DFT results

At the r2SCAN+D3(BJ) level, C14H20CuF12N2O2 (P2/c, monoclinic) (external pressure of 1.5 GPa) shows a net magnetic moment μ of 0.0 μB/atom. According to LDA, VZrS2Se2 (P-3m1) has a net magnetic moment μ of 0.1 μB/atom. According to optPBE-vdW, Ir4MnMo3 (Cmmm, orthorhombic) (at the lattice parameters of V3MnIr4) has a net magnetic moment μ of 0.2 μB/atom. According to r2SCAN, FeS (P-6m2) (remark: not the ground state) has a net magnetic moment μ of 1.9 μB/atom.